Simulation summary

formula & space group & case & functional & remark & result \\
\hline
BiSbNb$_{2}$O$_{8}$ & I-4, no. 82 & - & DFT (LDA) & doubtful: it includes the strain energy of another functional's geometry & energy relative to the composition-weighted average of BiNbO$_{4}$ and SbNbO$_{4}$ in their I41/a forms 2.505 meV atom⁻¹ \\
ScBiS2 & C2/c & - & DFT (LDA) & - & lowest zone-center optical phonon frequency (negative if imaginary) 41.67 1/cm \\
Sn$_{2}$ZnMgO$_{6}$ & R3, no. 146 & - & r2SCAN+rVV10 & - & volume per atom 11.2 Å^3/atom \\
MnTl$_{2}$Cl$_{5}$Br & I4mm, no. 107 & - & r2SCAN0 & - & net spin moment 0.33 μ_B/atom \\
Mo$_{2}$Ti$_{3}$Si$_{2}$C$_{7}$ & R3m, no. 160 & - & SevenNet-0 (machine-learned potential) & - & elastic constant C$_{44}$ 16.94 GPa; Poisson's ratio ν$_{H}$ in the Hill approximation 0.423; v$_{L}$ (polycrystal) 7.067 km/s; transverse elastic wave velocity in the polycrystal 2.584 km/s; elastic-constant Debye temperature T$_{D}$ 378.7 K \\
NbVN$_{2}$ & Pmm2, no. 25 & on the lattice of TaNbN2 & DFT (r2SCAN) & - & near-Fermi-level density of states (DOS, window half-width ≈ 0.2 eV) 0.107 states/eV per atom \\
CuSr$_{2}$N$_{2}$ & I4/mmm, no. 139 & - & rev-vdW-DF2 & doubtful: it includes the strain energy of another functional's geometry & ΔE$_{f}$ -0.57 eV per atom \\
NaSe & P6$_{3}$/mmc, no. 194 & on the lattice of NaS & DFT (LDA) & - & calculated bandgap energy 0.00 eV \\
GaZn$_{4}$Si & Pmmm, no. 47 & - & DFT (LDA) & - & near-Fermi-level density of states (DOS, window half-width ≈ 0.2 eV) 0.321 states/eV per atom \\
GaInSSe$_{2}$ & Cc, no. 9 & - & DFT (PBEsol) & - & ΔE$_{f}$ -0.53 eV per atom \\
AlAu$_{2}$Ce & Fm-3m, no. 225 & on the lattice of CeAu2In & DFT (LDA) & doubtful & average Fermi velocity 2.096 10⁵ m/s \\
Hf2ZrCo3Ni3Ga3 & Imm2 & - & AM05 & doubtful: it includes the strain energy of another functional's geometry & energy relative to the composition-weighted average of HfCoNiGa and ZrCoNiGa in their F-43m forms 0.242 meV atom⁻¹ \\